Calculated properties

compound  space group  case  theory  result
Cd3HgO4  No. 221  -  DFT (PBE)  formation energy -0.8 eV per atom
CsGeBr3  Pm-3m  on the lattice of CsSnBr3  r2SCAN meta-GGA  calculated band gap 1.3 eV